First-principles data

formula & symmetry & theory & result \\
\hline
Ti$_5$Sn$_2$Sb (titanium tin antimonide) & Pbam & r2SCAN meta-GGA & resistivity times mean free path along worst axis 28.6 ×10⁻¹⁶ Ω m²; spin polarisation of current 21 % \\
Ti2V4Al3C3 & C2/c & r2SCAN meta-GGA & resistivity times mean free path along worst axis 39.8 ×10⁻¹⁶ Ω m² \\
Ca2PtGe2 & P4/mbm & r2SCAN meta-GGA & resistivity times mean free path along worst axis 58.8 ×10⁻¹⁶ Ω m² \\
La3Cu2Zn3 & Cmcm & r2SCAN meta-GGA & resistivity times mean free path along worst axis 29.1 ×10⁻¹⁶ Ω m² \\
Hf2Ni5Cu2 & C2/m & r2SCAN meta-GGA & resistivity times mean free path along worst axis 27.6 ×10⁻¹⁶ Ω m² \\
Fe$_3$RhAs$_4$ (iron rhodium arsenide) & Pm & r2SCAN meta-GGA & resistivity times mean free path along worst axis 56.2 ×10⁻¹⁶ Ω m² \\
La$_4$Au$_5$Ge$_2$ (lanthanum gold germanide) & P2/m & r2SCAN meta-GGA & resistivity times mean free path along worst axis 49.7 ×10⁻¹⁶ Ω m² \\
Ba2Pd2As & C2/m & r2SCAN+rVV10 & resistivity times mean free path along worst axis 180 ×10⁻¹⁶ Ω m² \\
Ta-Mo compound TaMo & P4/nmm & r2SCAN meta-GGA & resistivity times mean free path along worst axis 13.5 ×10⁻¹⁶ Ω m² \\
Zr$_5$P$_2$Se$_4$ & R-3m & r2SCAN+rVV10 & resistivity times mean free path along worst axis 189 ×10⁻¹⁶ Ω m² \\
Ce$_2$Zn$_6$Ge$_3$ (cerium zinc germanide) & P-62m & r2SCAN meta-GGA & resistivity times mean free path along worst axis 82.8 ×10⁻¹⁶ Ω m² \\
Nb$_2$NiB$_2$ (niobium nickel boride) & Cmmm & r2SCAN meta-GGA & resistivity times mean free path along worst axis 16.5 ×10⁻¹⁶ Ω m² \\